Ge<sub>3</sub>Si<sub>3</sub>N<sub>8</sub> (space group Pm), neutral N vacancy defect (site 5 of 8), relative to the pure elements, supercell of 28 atoms; PBE (remark: doubtful: it includes the strain energy of another functional's geometry); formation energy 5.30 eV
TaMoS<sub>4</sub> (space group P-6m2), I-for-S substitution (next to 3 Mo), 1/36 substitution; LDA (remark: doubtful: it includes the strain energy of another functional's geometry); substitution energy 0.75 eV
InGaAlAs<sub>3</sub> (space group P3m1); PBE (remark: doubtful: the gap is so narrow that the bands may be inverted); hole mass (harmonic mean over directions) 0.070 m_e
In2Te2S (space group Cm), (010) surface, 6.4 Å film; LDA; theoretical band gap 1.11 eV
calcium zirconium sulfide (CaZrS<sub>3</sub>) (space group Pnma), As-for-S substitution (next to 2 Zr), 1/24 substitution; LDA (remark: doubtful: the moment doesn't fit the electron count, so bands are partly filled on this k-mesh); net spin moment of the cell 0.779 μB; largest spin moment on one atom 0.377 μB
rutile tin(IV) oxide, (110) slab, 10.1 Å slab; PBEsol; electron affinity 6.47 eV [observed: SnO2 (P42/mnm): electron affinity 4.8 eV]
WMoTe4 (space group Pmma), sheet, 1 layer; PBEsol; theoretical band gap 1.08 eV
ScGa3Al2N6 (space group Cm), C substituting for N (next to 2 Ga and 2 Sc), 8.33% C; r²SCAN; lattice constant a 11.80 Å; lattice constant b 3.200 Å; lattice constant c 7.671 Å; mean distance from the doped site to its 4 nearest neighbours 2.030 Å; change in volume per atom 1.047 %
HfZr<sub>2</sub>TiS<sub>8</sub>, 2D form; SCAN (remark: doubtful: it includes the strain energy of another functional's geometry); formation energy -1.70 eV per atom
MnNiSeTe (space group P3m1), P substituting for Te, 25% P; PBE; density of states within about 0.4 eV of the Fermi level 0.629 states/eV per atom; spin polarisation near the Fermi level 10.80 %; net spin moment of the cell 12.02 μB; largest spin moment on one atom 3.336 μB
LiNbO3-type lithium osmate, (11-20) slab, 5.0 Å slab; PBE; density of states within about 0.2 eV of the Fermi level 0.546 states/eV per atom
Li<sub>2</sub>TaNbO<sub>6</sub> (space group R-3), (11-20) slab, 7.7 Å slab; PBE; theoretical smallest direct gap 2.834 eV
SnSi<sub>3</sub>O<sub>8</sub> (space group C2); PW91; hole mass (harmonic mean over directions) 3.177 m_e
TiMo<sub>6</sub> (space group C2/m); PET-OMat-S (machine-learned potential); volume 15.8 Å³ per atom
4H-germanium, neutral vacancy (site 1 of 2), relative to the pure elements, supercell of 32 atoms; SevenNet-0 (machine-learned potential); formation energy 1.07 eV
LaPt<sub>2</sub>GeSi (space group Pmm2); PBEsol; lowest optical phonon at the zone centre (negative if imaginary) 41.84 cm⁻¹
Ga<sub>2</sub>SeS, 2D form; PBE (remark: doubtful); electron affinity 3.89 eV
YNbO4 (space group P2/c); PBEsol; lattice constant a 5.090 Å; lattice constant b 5.394 Å; lattice constant c 5.281 Å; density 5.662 g/cm³; mean distance to the nearest neighbour 1.967 Å; β of the conventional cell 96.10 ° [observed: YNbO4 (C2/c): density 5.52 g/cm³]
zinc-blende SiGe; PBEsol; theoretical band gap 0.51 eV [observed: Si0.5Ge0.5 (alloy, amorphous): optical gap 1.45 eV (film, hydrogenated a-Si,Ge:H, about 50 at.% Ge, glow discharge, Tauc plot)]
Li<sub>8</sub>H<sub>6</sub>O<sub>6</sub>BrCl (space group Pm); PBEsol; energy of mixing from Li4H3O3Br and Li4H3O3Cl in the P21/m structure 1.330 meV/atom
Na2Be2O3 (space group P21/c), (001) surface, 4.9 Å film; r2SCAN+D3(BJ); surface energy 1.14 J/m²
zinc-blende GaN (space group F-43m), (110) surface, 11.0 Å film; PBEsol+D3(BJ); electron affinity 3.90 eV [observed: GaN (P63mc): electron affinity 4.11 eV]
Ga<sub>3</sub>Al<sub>2</sub>Sb<sub>5</sub> (space group Cm), Mg-for-Ga substitution (site 1 of 3), dopant: Mg, 16.7%; r²SCAN; lattice constant a 14.47 Å; lattice constant b 4.366 Å; lattice constant c 10.72 Å; mean distance from the doped site to its 4 nearest neighbours 2.765 Å; change in volume per atom 1.395 %
Cd<sub>4</sub>S<sub>3</sub>Se (space group Cm), (010) slab, 4.2 Å slab; LDA; electron affinity 4.14 eV
Cd<sub>2</sub>SSe (space group R3m); MACE-MPA-0 (machine-learned potential); volume 28.2 Å³ per atom
L10 NiCu, (110) slab, 6.9 Å slab; LDA; surface energy 2.49 J/m²
MgCdSe<sub>2</sub> (space group P6<sub>3</sub>mc), (10-10) slab, 3.7 Å slab; HSE06@PBE; theoretical smallest direct gap 3.059 eV
In<sub>3</sub>P<sub>2</sub>As (space group I-4m2); PBEsol; elastic constant C44 40.03 GPa; Poisson's ratio (Hill average) 0.293; longitudinal speed of sound in a polycrystal 4.516 km/s; transverse speed of sound in a polycrystal 2.443 km/s; elastic Debye temperature 273.0 K
aluminium (Al), thin film exposing the (110) face, ≈10-Å-thick layer; PBE; theoretical band gap 0.00 eV
BaSr3Zr4O12 (space group Im-3m); SevenNet-0+D3(BJ) (machine-learned potential); highest zone-centre vibration of the computed cell 818.4 cm⁻¹
B2 HfRu (space group Pm-3m), (110) surface, 11.3 Å film; PBEsol; mean distance to the nearest neighbour 2.717 Å; distance between the film's outermost nuclei 9.086 Å; shortest distance between two atoms 2.630 Å
tetragonal LaC2 (space group I4/mmm), (001) surface, 9.8 Å film; PBEsol; work function 4.20 eV